[DD-RSH-CAM] Dy2O3 in Ia-3, Ta on Dy's site, on the 24d site with 6 O neighbours at a mean 2.28 Å (remark: a charge may not be stable): zero-phonon line (ZPL) for hole capture at q = +1 = 5.57 eV, lattice relaxation energy for hole capture by the +1 charge state = 1.15 eV, average vibrational quantum for hole capture by a center of charge +1 = 75 meV, Huang–Rhys factor (lower bound) for hole capture in the +1 charge state = 15.3, classical hole capture barrier (q = +1) = 4.26 eV, vertical emission energy for radiative hole capture by the +1 state = 4.42 eV
[transition-state theory on r2SCAN+rVV10] amorphous SiO2 with 4.1 OH/nm², HfCl4 adsorbed on a full inhibitor layer of (dimethylamino)trimethylsilane (bound by SiMe3(NMe2) + H* → SiC3H9* + C2H7N; 2.8 per nm²), 1.45 nm² supercell, gas pressure 10 Pa (remark: not checked against measurements; one patch of a glass that a learned potential made; the slab has a lower form; with estimated vibrations): log10 of the equilibrium fractional coverage of the molecular (non-dissociated) precursor state at 250 °C, ignoring its reactions = -8.4
[harmonic transition-state theory on r2SCAN+rVV10//rev-vdW-DF2] reaction Ru(chd)(CO)3* → Ru(cyclo[CH2CHCHCHCHCH])(CO)3* + H* on Ru/Si-terminated CsCl-type RuSi(110), chd: 1,3-cyclohexadiene (remark: the same calculation in rev-vdW-DF2 missed its lab check on barriers; the barrier may be too low, as DFT didn't follow the whole path): log10(kf/s⁻¹) at 200 °C = 4.3, log10(kf/s⁻¹) at 300 °C = 5.9, log10(kf/s⁻¹) at 400 °C = 7.0, log10 of the backward rate constant in site⁻¹ s⁻¹ at 300 °C and unit coverages = -4.3, reactive sticking coefficient at 300 °C (log10) = -5.3
[r2SCAN] InGaZnO4 quenched into the amorphous state at 3 K ps⁻¹, O atom (bonded to 2 Ga and 1 Zn; 2.90 Å from the defect) at an O vacancy holding one H (charge -1; as H on metal; the missing O was bonded to 2 In and 1 Zn; nearest metals Zn at 1.4 Å, Ga at 1.5 Å, In at 2.4 Å, Zn at 2.9 Å and Zn at 3.5 Å) (remark: not checked against measurements; a learned potential made the glass; metals trap two of the electrons, and in HSE06 such forms are almost never as stable as charge +1; without the cell's charged background, about 0.2 eV higher per unit of positive charge; with the core hole its sign may differ): initial-state ΔBE(O 1s) vs. the O mean in the defect-free film = -0.26 eV, initial-state O 1s core-level binding energy shift relative to the same atom in the defect-free structure = -0.12 eV
[RPBE//rev-vdW-DF2] reaction Ru(Me-amd)2(CO)2* + O* → Ru(Me-amd)2(CO)* + CO2* on Ru(10-11), Me-amd: N,N'-dimethylacetamidinate (remark: this method puts whole depositions too far uphill): energy change of the surface reaction, each species adsorbed on its own = 0.35 eV
[optB88-vdW//r2SCAN+rVV10] amorphous Si3N4 film surface with NH2 and NH site densities of 4.3 and 4.3 nm⁻², respectively, reaction HexSH → C6H13S* + H* (by S-H scission, opening one of the surface's Si-N bonds; HexSH = hexanethiol), lateral cell area: 1.16 nm² (remark: not checked against measurements; its edge-sharing tetrahedra may be unusually reactive; one patch of a glass that a learned potential made; the slab has a lower form): reaction energy from the separated reactants to the adsorbed products = -1.03 eV
[harmonic transition-state theory on RPBE//rev-vdW-DF2] surface reaction MoOF4* + B* ⟶ MoOF3* + BF* on the Mo(110) slab: log10 of the site-normalized forward rate constant in s⁻¹ at unit coverages, 200 °C = 4.7, log10 of the site-normalized forward rate constant in s⁻¹ at unit coverages, 300 °C = 6.1, log10 of the site-normalized forward rate constant in s⁻¹ at unit coverages, 400 °C = 7.1, log10 of the backward rate constant in site⁻¹ s⁻¹ at 300 °C and unit coverages = -6.6
[rev-vdW-DF2] hydroxylated monoclinic HfO2(-111) slab carrying 2.3 bridging and 2.3 terminal OH groups per square nanometer, band of the antisymmetric Hf-O stretch of O bonded to C and two Hf (mixed with the skeletal bend at Hf bonded to seven O; one mode per cell) at the reacting site after the step O-H* + Hf(OMe)4 → O-Hf(OMe)3* + MeOH, lateral cell size 1.3 nm² (remark: not checked against measurements; the product may have lower forms; less sure, as it couples to atoms that were held): absolute IR intensity A per cell (E-field perpendicular to the surface) = 19 km/mol
[B3LYP-D4/C-PCM] third transition state in the aqueous cleavage of the B-N bond of B(OH)2-NHB(NH2)2 (a cluster model of boron nitride) by H3PO4, 3 further explicit waters, etchant at 1 mol/L, associative path; at this point: B-N breaks: B–N distance to the leaving group = 2.004 Å, magnitude of the imaginary frequency ν‡ = 254 cm⁻¹
[RPBE//rev-vdW-DF2] adlayer of N(CH3)2 on Si-terminated TiSi2(111) in the C54 phase, simulation cell of 1.36 nm² in the surface plane (remark: not checked against measurements; the surface itself rearranges): mean formation energy per adsorbate at 5.9 per nm², referenced to CH4(g), NH3(g) and H2(g) = 2.89 eV
[r2SCAN with semicore states] amorphous indium gallium zinc oxide with an atomic ratio of In:Ga:Zn = 5:1:3, O atom (bonded to 1 Ga and 2 Zn at 1.85 to 1.95 Å), no defects, quench #1 (remark: such values missed their lab check; a learned potential made the glass): C_Q(¹⁷O) = 4.14 MHz
[r2SCAN] amorphous Ga-Zn-O with Ga:Zn = 1:2, Zn atom (neighbours O at 1.91, 1.94, 1.96 and 2.00 Å; H at 1.98 Å; nearest metal Zn at 2.91 Å; 1.98 Å from the defect) at interstitial H (charge 0; as H on metal; nearest metals Zn at 1.8 Å, Zn at 1.8 Å, Zn at 2.0 Å, Zn at 2.6 Å and Ga at 2.8 Å) (remark: a learned potential made the glass; the structure isn't a minimum in HSE06; the isotropic part lacks core polarization; this form is never the stable one in HSE06): zinc-67 isotropic hyperfine constant = -28.9 MHz, ⁶⁷Zn hyperfine tensor eigenvalue closest to zero = -17.1 MHz, intermediate-magnitude ⁶⁷Zn A-tensor principal component = -33.5 MHz, ⁶⁷Zn hyperfine principal value (largest in magnitude) = -35.9 MHz
[ωB97M-V//ωB97X-D3(BJ)] reaction RuOCl⁺(g) → RuCl⁺(g) + O(g) (remark: not checked against measurements): dissociation energy at 0 K = 3.64 eV
[PBEsol on r2SCAN geometries] excess Cu atom in non-crystalline In2O3, EF = E_CBM − Eg/2 (remark: not checked against measurements; a learned potential made the glass; charge or spin leaves the guest in some cells; this method may prefer other sites): equilibrium charge state = 1 e
[transition-state theory on rev-vdW-DF2//r2SCAN+rVV10] bare Cu(111) slab, reaction Ta(NMe2)5 → C10H29N5Ta* + H* (by C-H scission; Ta(NMe2)5 = pentakis(dimethylamido)tantalum) at a full inhibitor layer of acetylacetone (enol) (bound by Hacac → C5H7O2* + ½ H2; 2.7 per nm²), less one molecule per cell,, 1.48 nm² supercell, gas pressure 10 Pa (remark: not checked against measurements; a product has no bond to the surface, and might desorb; an unconfirmed saddle; assumes that the H is carried off; the inhibitors move aside, over an unknown barrier; with estimated vibrations): log10 of the net rate per site in s⁻¹ at 150 °C, ignoring competing reactions = 1.0, log10 of the net rate per site in s⁻¹ at 250 °C, ignoring competing reactions = 0.5, log10 of the net rate per site in s⁻¹ at 350 °C, ignoring competing reactions = 0.1
[PBEsol] polar orthorhombic (Pca21) ZrO2 with La on 3.12% of the cation sites and F on 1.56% of the anion sites, stress-free, one quasi-random Zr31LaO63F cell: one third of the trace of the static dielectric tensor at fixed strain = 26.8, clamped static relative permittivity along a (long axis) = 22.8, static dielectric tensor component ε22 at constant strain = 29.2, low-frequency dielectric constant along [001], the polar axis, at constant strain = 28.2